r2SCAN+rVV10//rev-vdW-DF2 gives SiI3OC(CH3)(CHC(CH3)(O)) adsorbed on Co/Si-terminated CoSi(100) (remark: the same calculation in rev-vdW-DF2 missed its lab check on binding energies; a lower, chelated state may have been missed; the slab's lower magnetic state isn't used) a harmonic free energy of adsorption at 10 Pa (200 °C) of -1.43 eV, a harmonic free energy of adsorption at 10 Pa (300 °C) of -1.10 eV and a harmonic free energy of adsorption at 10 Pa (400 °C) of -0.77 eV.
rev-vdW-DF2 predicts that SiH3Br adsorbed on Si-terminated t-MoSi2(112) (remark: this method missed its lab check on binding energies) has a harmonic free energy of adsorption at 10 Pa (200 °C) of 0.73 eV, a harmonic free energy of adsorption at 10 Pa (300 °C) of 0.95 eV and a harmonic free energy of adsorption at 10 Pa (400 °C) of 1.16 eV.
optB88-vdW//rev-vdW-DF2 gives SiHI3 adsorbed on Si-terminated MnP-type RhSi(011) (axes b < a < c) (remark: the same calculation in rev-vdW-DF2 missed its lab check on binding energies; some starts fell apart, so it may be short-lived) a harmonic free energy of adsorption at 10 Pa (200 °C) of 0.36 eV, a harmonic free energy of adsorption at 10 Pa (300 °C) of 0.62 eV and a harmonic free energy of adsorption at 10 Pa (400 °C) of 0.89 eV.
rev-vdW-DF2 predicts that Al(CH3CH(CH2)CH3)2Cl adsorbed on Al-terminated θ-CuAl2(001) (remark: this method missed its lab check on binding energies) has a harmonic free energy of adsorption at 10 Pa (200 °C) of -0.20 eV, a harmonic free energy of adsorption at 10 Pa (300 °C) of 0.09 eV and a harmonic free energy of adsorption at 10 Pa (400 °C) of 0.37 eV.
RPBE//rev-vdW-DF2 predicts that WOI4 adsorbed on Si-terminated t-WSi2(112) (remark: the same calculation in rev-vdW-DF2 missed its lab check on binding energies; the surface itself rearranges; some starts fell apart, so it may be short-lived) has a harmonic free energy of adsorption at 10 Pa (200 °C) of -0.41 eV, a harmonic free energy of adsorption at 10 Pa (300 °C) of -0.12 eV and a harmonic free energy of adsorption at 10 Pa (400 °C) of 0.17 eV.
rev-vdW-DF2 predicts that CHCNH2 adsorbed on Co(0001) (remark: this method missed its lab check on binding energies) has a harmonic free energy of adsorption at 10 Pa (200 °C) of -1.81 eV, a harmonic free energy of adsorption at 10 Pa (300 °C) of -1.54 eV and a harmonic free energy of adsorption at 10 Pa (400 °C) of -1.27 eV.
RPBE//rev-vdW-DF2 gives CH3CH2CHCH2_ads on rhodium (211) (remark: the same calculation in rev-vdW-DF2 missed its lab check on binding energies) a harmonic free energy of adsorption at 10 Pa (200 °C) of 0.60 eV, a harmonic free energy of adsorption at 10 Pa (300 °C) of 0.87 eV and a harmonic free energy of adsorption at 10 Pa (400 °C) of 1.14 eV.
r2SCAN+rVV10//rev-vdW-DF2 gives Ru(dmpd)2 adsorbed on Ru(10-11) (dmpd: 2,4-dimethylpentadienyl) (remark: the same calculation in rev-vdW-DF2 missed its lab check on binding energies) a harmonic free energy of adsorption at 10 Pa (200 °C) of -0.48 eV, a harmonic free energy of adsorption at 10 Pa (300 °C) of -0.20 eV and a harmonic free energy of adsorption at 10 Pa (400 °C) of 0.07 eV.
optB88-vdW//rev-vdW-DF2 gives Al(CH3)2Cp adsorbed on Al-terminated γ-TiAl(110) (remark: the same calculation in rev-vdW-DF2 missed its lab check on binding energies; some starts fell apart, so it may be short-lived) a harmonic free energy of adsorption at 10 Pa (200 °C) of 0.39 eV, a harmonic free energy of adsorption at 10 Pa (300 °C) of 0.69 eV and a harmonic free energy of adsorption at 10 Pa (400 °C) of 0.99 eV.
rev-vdW-DF2 predicts that Mo((CH3)3CN)2(N(CH3)2)2 adsorbed on Si-terminated Mo5Si3(110) (remark: this method missed its lab check on binding energies; some starts fell apart, so it may be short-lived) has a harmonic free energy of adsorption at 10 Pa (200 °C) of -0.37 eV, a harmonic free energy of adsorption at 10 Pa (300 °C) of 0.01 eV and a harmonic free energy of adsorption at 10 Pa (400 °C) of 0.38 eV.
optB88-vdW//rev-vdW-DF2 predicts that SiF3I adspecies on the Si termination of NbSi2(10-12) (remark: the same calculation in rev-vdW-DF2 missed its lab check on binding energies) has a harmonic free energy of adsorption at 10 Pa (200 °C) of 0.82 eV, a harmonic free energy of adsorption at 10 Pa (300 °C) of 1.06 eV and a harmonic free energy of adsorption at 10 Pa (400 °C) of 1.29 eV.
rev-vdW-DF2 predicts that HMe-amd adsorbed on Ni(111) (HMe-amd: N,N'-dimethylacetamidine) (remark: this method missed its lab check on binding energies) has a harmonic free energy of adsorption at 10 Pa (200 °C) of -0.07 eV, a harmonic free energy of adsorption at 10 Pa (300 °C) of 0.25 eV and a harmonic free energy of adsorption at 10 Pa (400 °C) of 0.56 eV.
r2SCAN+rVV10//rev-vdW-DF2 predicts that adsorbed CH4 on Si-terminated C54-TiSi2(111) (remark: the same calculation in rev-vdW-DF2 missed its lab check on binding energies) has a harmonic free energy of adsorption at 10 Pa (200 °C) of 0.66 eV, a harmonic free energy of adsorption at 10 Pa (300 °C) of 0.81 eV and a harmonic free energy of adsorption at 10 Pa (400 °C) of 0.96 eV.
optB88-vdW//rev-vdW-DF2 gives Si-terminated PtSi(011) with adsorbed cyclo[C(CH2)CHCHCHCH] (axes b < a < c) (remark: the same calculation in rev-vdW-DF2 missed its lab check on binding energies) a harmonic free energy of adsorption at 10 Pa (200 °C) of -1.33 eV, a harmonic free energy of adsorption at 10 Pa (300 °C) of -1.05 eV and a harmonic free energy of adsorption at 10 Pa (400 °C) of -0.76 eV.
r2SCAN+rVV10//rev-vdW-DF2 gives Sc(N(CH3)2)3 adsorbed on Sc/Si-terminated ScSi(010) (axes c < a < b) (remark: the same calculation in rev-vdW-DF2 missed its lab check on binding energies; the program warned about an electronic state) a harmonic free energy of adsorption at 10 Pa (200 °C) of -2.53 eV, a harmonic free energy of adsorption at 10 Pa (300 °C) of -2.21 eV and a harmonic free energy of adsorption at 10 Pa (400 °C) of -1.90 eV.
RPBE//rev-vdW-DF2 predicts that CHCOH adsorbed on Cu(111) (remark: the same calculation in rev-vdW-DF2 missed its lab check on binding energies) has a harmonic free energy of adsorption at 10 Pa (200 °C) of 0.21 eV, a harmonic free energy of adsorption at 10 Pa (300 °C) of 0.49 eV and a harmonic free energy of adsorption at 10 Pa (400 °C) of 0.76 eV.